Computed values

crystal & symmetry & case & functional & remark & E_vac − EF [eV] & experimental value \\
\hline
orthorhombic Cu3Sn intermetallic & No. 59 & (100) facet, 4.3 Å thick film & DFT (PBE) & - & 4.48 & - \\
monoclinic HfTiGe2Si2(100) surface & No. 5 & 6.5 Å thick film & DFT-LDA & - & 4.21 & - \\
tetragonal CrAu4 intermetallic & No. 87 & (110) facet, 4.6 Å thick film & r2SCAN meta-GGA & - & 5.13 & - \\
B27 TiSi(100) surface & - & 12.9 Å thick film & DFT (PBEsol) & - & 2.98 & - \\
gray As & R-3m & (11-20) surface, 17.1 Å film & HSE06 hybrid DFT & - & 4.88 & As (R-3m): work function = 4.72 eV (photoelectric) \\
rock-salt ScS(001) surface & No. 225 & 7.7 Å thick film & DFT (PBE) & - & 2.84 & - \\
CoFe & - & (11-20) film, about 9 Å thick, with Ti for the outermost Fe & r²SCAN+rVV10 & doubtful: the cells may differ in a second way, such as a distortion that only some of them made, so their differences needn't come from the stated change & 3.74 & - \\
tetragonal zinc carbide Zn2C(001) surface & No. 136 & 8.2 Å thick film & PBEsol+D3(BJ) & - & 4.57 & - \\